[HSE06@PBE] Cd1 S2 Zn1 in P-4m2, tetragonal: calculated energy band gap = 2.62 eV
[HSE06@PBE] wurtzite AlN in P63mc, (10-10) surface, 8.1 Å film: calculated energy band gap = 3.84 eV [observed: bulk AlN (2H, P63mc): band gap = 6.2 eV (300 K)]
[r2SCAN] Li4NH in I41/a: calculated energy band gap = 2.47 eV
[PBE] Co1 Fe2 Mn1 in P4mm, tetragonal, (110) face, film thickness 8.0 Å: calculated energy band gap = 0.00 eV
[r2SCAN] As1 P1 Ta2 in P-6m2, hexagonal, (11-20) face, film thickness 6.6 Å (remark: doubtful: the gap is so narrow that the bands may be crossed or inverted): calculated energy band gap = 0.10 eV
[HSE06@PBE] Bi2Sb2Se3STe2 in Pm: calculated energy band gap = 0.92 eV
[PBE] B2 Fe1 Ti1 in Pmn21, orthorhombic, (100) face, film thickness 9.1 Å (remark: not the ground state): calculated energy band gap = 0.00 eV
[PW91] Cd1 Te2 Zn1 in R3m, rhombohedral: calculated energy band gap = 0.94 eV
[HSE06@PBE] cubic NaTaO3: calculated energy band gap = 4.16 eV [observed: NaTaO3 (phase not stated): band gap = 4.0 eV (powder, NiO-loaded photocatalyst)]
[PBEsol] C2 Si1 Ti1 in P3m1, trigonal: calculated energy band gap = 1.03 eV
[LDA] Hf1 Se6 V1 Zr1 in P3m1, trigonal, isolated sheet, 1L nanosheet: calculated energy band gap = 0.00 eV
[HSE06] Mo1 S1 Te1, isolated sheet: calculated energy band gap = 1.50 eV
[PBE+U] O6 Sr2 Ti1 Zr1 in Fm-3m, cubic: calculated energy band gap = 2.56 eV
[rev-vdW-DF2] In2GaP2As in Imm2, (010) surface, 18.4 Å film: calculated energy band gap = 0.64 eV
[revTPSS] 2H-SnS2 in P-3m1, trigonal, isolated sheet, 2-layer-thick film: calculated energy band gap = 1.61 eV [observed: SnS2 (P-3m1): band gap = 2.27 eV (monolayer)]
[PBE] Mg1 O2 Zn1 in P3m1, trigonal, (11-20) face, film thickness 6.5 Å: calculated energy band gap = 2.28 eV [observed: Mg0.5Zn0.5O (alloy): band gap = 4.5 eV (film, metastable solid solution)]